Calculated properties

crystal	method	remark	result
ZrSeS/Sb2Te3 heterobilayer	HSE06 with r2SCAN's spin-orbit shift	-	calculated band gap of Sb2Te3 0.718 eV; calculated band gap of ZrSeS 1.376 eV
HfSe3/PtTe2 heterobilayer	HSE06 with r2SCAN's spin-orbit shift	unreliable, as it has next to no gap	calculated band gap of PtTe2 0.646 eV; calculated band gap of HfSe3 1.053 eV